Simulation summary

When a (001)-oriented surface of Ni6RhZn3Ga2 in P1 is calculated with r2SCAN meta-GGA (remark: on the NiRhZn2 side of (001), next to Rh), the r2SCAN CH4(g) dissociative chemisorption barrier is 0.55 eV, the r2SCAN CH4* dissociation barrier is 0.63 eV and the E_TS for CH4 dissociation in r2SCAN is 0.55 eV.
When a (113)-oriented surface of Ir3Pt19Cu2Si12 in P-42m is calculated with r2SCAN meta-GGA (remark: on the IrPt3 side of (113), next to Ir), the r2SCAN CH4(g) dissociative chemisorption barrier is 0.24 eV, the r2SCAN CH4* dissociation barrier is 0.41 eV, the E_TS for CH4 dissociation in r2SCAN is 0.24 eV and the r²SCAN co-adsorption energy of adjacent CH4 fragments is -0.15 eV.
We ran r2SCAN meta-GGA on a (100)-oriented surface of CdSiN2 in Pna2_1 (remark: on (100), C nearest to Cd, H to N) and found that its r2SCAN CH4(g) dissociative chemisorption barrier is 0.43 eV, its r2SCAN CH4* dissociation barrier is 0.61 eV and its E_TS for CH4 dissociation in r2SCAN is 0.43 eV.
When a (110)-oriented surface of MgAlVO4 in Imma is calculated with r2SCAN meta-GGA (remark: on (110), C next to V, H to O and V), the r2SCAN CH4(g) dissociative chemisorption barrier is 0.72 eV, the r2SCAN CH4* dissociation barrier is 0.93 eV and the E_TS for CH4 dissociation in r2SCAN is 0.72 eV.
We ran r2SCAN meta-GGA on a (001)-oriented surface of Lu20Pa3HfZrAl15C32 in Cm (remark: on the HfAl7 side of (001), C next to Hf, H to C and Hf) and found that its r2SCAN CH4(g) dissociative chemisorption barrier is 0.54 eV, its r2SCAN CH4* dissociation barrier is 0.94 eV and its E_TS for CH4 dissociation in r2SCAN is 0.54 eV.
We ran r2SCAN meta-GGA on a (010)-oriented surface of Y5Ni3 in Cmcm (remark: on (010), C next to Y, H to Ni and Y) and found that its r2SCAN CH4(g) dissociative chemisorption barrier is 0.66 eV, its r2SCAN CH4* dissociation barrier is 0.76 eV and its E_TS for CH4 dissociation in r2SCAN is 0.66 eV.
We ran r2SCAN meta-GGA on a (100)-oriented surface of Rh5Bi8 in P-1 (remark: on (100), next to Rh) and found that its r2SCAN CH4(g) dissociative chemisorption barrier is 0.33 eV, its r2SCAN CH4* dissociation barrier is 0.66 eV, its E_TS for CH4 dissociation in r2SCAN is 0.33 eV and its r²SCAN co-adsorption energy of adjacent CH4 fragments is 0.15 eV.
We ran r2SCAN meta-GGA on a (031)-oriented surface of La5Sc in Cmcm (remark: on (031), C next to Sc, H to La and Sc) and found that its r2SCAN CH4(g) dissociative chemisorption barrier is 0.59 eV, its r2SCAN CH4* dissociation barrier is 0.70 eV and its E_TS for CH4 dissociation in r2SCAN is 0.59 eV.
We ran r2SCAN meta-GGA on a (110)-oriented surface of Y2NiRu in Fm-3m (remark: on (110), C next to Ru and Y, H to Ru) and found that its r2SCAN CH4(g) dissociative chemisorption barrier is 0.28 eV, its r2SCAN CH4* dissociation barrier is 0.42 eV and its E_TS for CH4 dissociation in r2SCAN is 0.28 eV.
When a (110)-oriented surface of Sc4Ru3Ga in Im-3m is calculated with r2SCAN meta-GGA (remark: on the Sc2RuGa side of (110), C next to Ru and Sc, H to Ru), the r2SCAN CH4(g) dissociative chemisorption barrier is 0.27 eV, the r2SCAN CH4* dissociation barrier is 0.38 eV and the E_TS for CH4 dissociation in r2SCAN is 0.27 eV.
We ran r2SCAN meta-GGA on a (111)-oriented surface of Ca4Ir7As6 in Im-3m (remark: on (111), next to Ir) and found that its r2SCAN CH4(g) dissociative chemisorption barrier is 0.71 eV, its r2SCAN CH4* dissociation barrier is 0.91 eV and its E_TS for CH4 dissociation in r2SCAN is 0.71 eV.
When a (0001)-oriented surface of Cr3Ta9S16 in P-3m1 is calculated with r2SCAN meta-GGA (remark: on (0001), with the saddle 0.17 eV below the gas), the r2SCAN CH4(g) dissociative chemisorption barrier is 0.00 eV.